CuHgInTe3 (C2221), Sb on Te's site | a hydrogen-like model (on r²SCAN+rVV10's band mass) (remark: a hydrogen-like estimate) | dopant acceptor ionization energy E_A − E_V: 0.02 eV | deepest defect transition level, from the nearer of the VBM and CBM: 0.02 eV
copper cadmium gallium telluride (CuCd2GaTe4) (No. 82), Na incorporated on the Cd sublattice (Na_{Cd}) | a hydrogen-like model (on r²SCAN's band mass) (remark: a hydrogen-like estimate) | dopant acceptor ionization energy E_A − E_V: 0.04 eV | deepest defect transition level, from the nearer of the VBM and CBM: 0.04 eV